With PBEsol on HSE06 geometries, we obtain for the Ga_Zr–Nb_Zr complex in m-zirconia (charge +1, spin 1/2, about C1 symmetry, nucleus: Zr with 7 O at 2.04 to 2.31 Å, 2.31 Å from the atom with the most spin) (remark: a lower, rearranged state exists) a ⁹¹Zr quadrupole coupling constant CQ of -23.9 MHz and a Voronoi spin population of the atom of -0.010 electrons.